When adsorbed MoOI on Si-terminated Mo3Si(110) is calculated with detailed balance with unit sticking on r2SCAN+rVV10//rev-vdW-DF2 (remark: the same calculation in rev-vdW-DF2 missed its lab check on binding energies), the log₁₀ of the desorption rate coefficient in s⁻¹ at 200 °C is -37.6, the log₁₀ of the desorption rate coefficient in s⁻¹ at 300 °C is -27.8 and the log₁₀ of the desorption rate coefficient in s⁻¹ at 400 °C is -20.9.
We ran detailed balance with unit sticking on RPBE//rev-vdW-DF2 on AlH2Cl adsorbed on Mo(110) (remark: the same calculation in rev-vdW-DF2 missed its lab check on binding energies; some starts fell apart, so it may be short-lived) and found that its log₁₀ of the desorption rate coefficient in s⁻¹ at 200 °C is -10.2, its log₁₀ of the desorption rate coefficient in s⁻¹ at 300 °C is -5.6 and its log₁₀ of the desorption rate coefficient in s⁻¹ at 400 °C is -2.3.
When adsorbed cyclo[C(CH2CH3)CH2CH2CH2CH] on the Al-terminated RuAl(100) surface is calculated with detailed balance with unit sticking on r2SCAN+rVV10//rev-vdW-DF2 (remark: the same calculation in rev-vdW-DF2 missed its lab check on binding energies), the log₁₀ of the desorption rate coefficient in s⁻¹ at 200 °C is 9.6, the log₁₀ of the desorption rate coefficient in s⁻¹ at 300 °C is 11.1 and the log₁₀ of the desorption rate coefficient in s⁻¹ at 400 °C is 12.1.
When TiF3 adsorbed on Al-terminated γ-TiAl(110) is calculated with detailed balance with unit sticking on r2SCAN+rVV10//rev-vdW-DF2 (remark: the same calculation in rev-vdW-DF2 missed its lab check on binding energies; the energy of spin polarization is rev-vdW-DF2's; the slab's lower magnetic state isn't used), the log₁₀ of the desorption rate coefficient in s⁻¹ at 200 °C is -11.4, the log₁₀ of the desorption rate coefficient in s⁻¹ at 300 °C is -6.3 and the log₁₀ of the desorption rate coefficient in s⁻¹ at 400 °C is -2.7.
We ran detailed balance with unit sticking on optB88-vdW//rev-vdW-DF2 on adsorbed cyclic CH2CH2CH2CH2CH2 on the CoSi(100) surface exposing both Co and Si (remark: the same calculation in rev-vdW-DF2 missed its lab check on binding energies) and found that its log₁₀ of the desorption rate coefficient in s⁻¹ at 200 °C is 8.9, its log₁₀ of the desorption rate coefficient in s⁻¹ at 300 °C is 10.1 and its log₁₀ of the desorption rate coefficient in s⁻¹ at 400 °C is 10.9.
We ran detailed balance with unit sticking on rev-vdW-DF2 on adsorbed N2 on the Si-terminated (011) facet of PtSi (axes chosen so that b < a < c) (remark: this method missed its lab check on binding energies) and found that its log₁₀ of the desorption rate coefficient in s⁻¹ at 200 °C is 12.3, its log₁₀ of the desorption rate coefficient in s⁻¹ at 300 °C is 12.3 and its log₁₀ of the desorption rate coefficient in s⁻¹ at 400 °C is 12.3.
We ran detailed balance with unit sticking on optB88-vdW//rev-vdW-DF2 on SiCl3I(ads) on Si-terminated WSi2(112), tetragonal phase (remark: the same calculation in rev-vdW-DF2 missed its lab check on binding energies) and found that its log₁₀ of the desorption rate coefficient in s⁻¹ at 200 °C is 10.6, its log₁₀ of the desorption rate coefficient in s⁻¹ at 300 °C is 11.6 and its log₁₀ of the desorption rate coefficient in s⁻¹ at 400 °C is 12.2.
We ran detailed balance with unit sticking on optB88-vdW//rev-vdW-DF2 on Al(C2H5)2Cl adsorbed on Al-terminated Al3Ti(110) (remark: the same calculation in rev-vdW-DF2 missed its lab check on binding energies; some starts fell apart, so it may be short-lived) and found that its log₁₀ of the desorption rate coefficient in s⁻¹ at 200 °C is 4.5, its log₁₀ of the desorption rate coefficient in s⁻¹ at 300 °C is 6.7 and its log₁₀ of the desorption rate coefficient in s⁻¹ at 400 °C is 8.3.
When Al(CH3CH(CH2)CH3)2(dmap) adsorbed on Al/Ni-terminated NiAl(110) (dmap: 1-dimethylamino-2-propoxide) is calculated with detailed balance with unit sticking on rev-vdW-DF2 (remark: this method missed its lab check on binding energies), the log₁₀ of the desorption rate coefficient in s⁻¹ at 200 °C is 0.3, the log₁₀ of the desorption rate coefficient in s⁻¹ at 300 °C is 3.5 and the log₁₀ of the desorption rate coefficient in s⁻¹ at 400 °C is 5.8.
When adsorbed N(CH3)3 on the Ni-terminated (100) surface of δ-Ni2Si (axis convention b < a < c) is calculated with detailed balance with unit sticking on optB88-vdW//rev-vdW-DF2 (remark: the same calculation in rev-vdW-DF2 missed its lab check on binding energies), the log₁₀ of the desorption rate coefficient in s⁻¹ at 200 °C is 1.0, the log₁₀ of the desorption rate coefficient in s⁻¹ at 300 °C is 3.7 and the log₁₀ of the desorption rate coefficient in s⁻¹ at 400 °C is 5.6.
We ran detailed balance with unit sticking on r2SCAN+rVV10//rev-vdW-DF2 on HF adsorbed on Ni/Si-terminated NiSi(010) (axes b < a < c) (remark: the same calculation in rev-vdW-DF2 missed its lab check on binding energies) and found that its log₁₀ of the desorption rate coefficient in s⁻¹ at 200 °C is 11.1, its log₁₀ of the desorption rate coefficient in s⁻¹ at 300 °C is 11.5 and its log₁₀ of the desorption rate coefficient in s⁻¹ at 400 °C is 11.8.
When the SiH3N(CH3)2–MoSi2(110) adsorption system (tetragonal substrate, molybdenum/silicon surface termination) is calculated with detailed balance with unit sticking on r2SCAN+rVV10//rev-vdW-DF2 (remark: the same calculation in rev-vdW-DF2 missed its lab check on binding energies; some starts fell apart, so it may be short-lived), the log₁₀ of the desorption rate coefficient in s⁻¹ at 200 °C is -1.6, the log₁₀ of the desorption rate coefficient in s⁻¹ at 300 °C is 1.8 and the log₁₀ of the desorption rate coefficient in s⁻¹ at 400 °C is 4.2.